Calculated properties

Q: What does r2SCAN give for FeMn4C2 (C2)?
A: The G is 81.8 GPa, the Young's modulus of elasticity is 203 GPa, the Poisson's ratio is 0.24, the density is 6.97 g cm⁻³, the incompressibility K is 129 GPa and the universal anisotropy index A^U is 1.4.

Task: estimate the r²SCAN+rVV10 shifted to the HSE06 gap result for K2BiInS4 (P2/m).
Answer: long-wavelength index of refraction 2.52, optical permittivity ε_opt 6.33, index of refraction at 589 nm 2.71, long-wavelength Δn 0.204, optical birefringence at 589 nm 0.276 and direct absorption onset at α = 1 μm⁻¹ 2.88 eV

Q: What does r2SCAN give for IrBaGe3 (I4mm) (remark: metallic, and in good metals electrons carry most of the heat)?
A: The Wiedemann–Franz electronic thermal conductivity at room temperature is 25 W/(m K), the B/G ratio is 1.87, the longitudinal elastic wave velocity (vl) is 4.25 km s⁻¹, the S-wave velocity VS is 2.37 km s⁻¹, the average sound velocity is 2.64 km s⁻¹, the TD is 284 K and the κph,min is 0.65 W/(m K).

Q: What does r2SCAN give for CuHfGe (Pnma)?
A: The G is 77.6 GPa, the Young's modulus of elasticity is 199 GPa, the Poisson's ratio is 0.28, the density is 11.1 g cm⁻³, the incompressibility K is 153 GPa and the universal anisotropy index A^U is 0.29.

Q: What does r2SCAN give for Ga2CoSm (Cmmm)?
A: The Vzz at the Co nucleus is -5.54 ×10²¹ V/m², the electric field gradient asymmetry η at the cobalt nucleus is 0.32, the magnitude of CQ(Co) is 56.3 MHz and the highest Co NQR frequency is 11.9 MHz.

Q: What does r2SCAN give for Np2MnN3 (Immm)?
A: The solar absorptance αs (opaque) is 59 %, the daylight transmittance of a 10 nm film is 43 %, the width of the energy range where the principal components of Re ε differ in sign is 0.00 eV and the average interband dielectric loss factor ε″ over the 800–2500 nm band is 17.

Task: estimate the r2SCAN result for RhMg2Sc (I4/mmm).
Answer: G 39.9 GPa, Young's modulus of elasticity 100 GPa, Poisson's ratio 0.25, density 4.23 g cm⁻³, incompressibility K 64.0 GPa and universal anisotropy index A^U 1.5

Task: estimate the r²SCAN+rVV10 result for TlK2RbI4 (P2/m).
Answer: Rb 4p electron count per atom (filled states) 6.0, DOS-weighted average of E − E_VBM over occupied Rb 4p states -9.74 eV, K 3p electron count per atom (filled states) 6.0, DOS-weighted average of E − E_VBM over occupied K 3p states -12.67 eV, Tl 6s electron count per atom (filled states) 2.0 and DOS-weighted average of E − E_VBM over occupied Tl 6s states -3.66 eV